Within DFT (PBE), a 2D sheet of SSeW (remark: doubtful) is found to have an E_vac − E_CBM of 4.11 eV.
Within LAK, NiCu (Cmmm) is found to have a Fermi velocity averaged over the Fermi surface of 3.516 10⁵ m/s.
SnSi4C5 (I-4m2) (+1.12% shear strain between [110] and [001]) was studied in GFN1-xTB (tight binding), where its effective mass of electrons equals 0.44 m_0.
Within PBE+U, monoclinic CoLi2MnO4 (P2/c) is found to have a maximum local spin moment of 3.110 μ_B.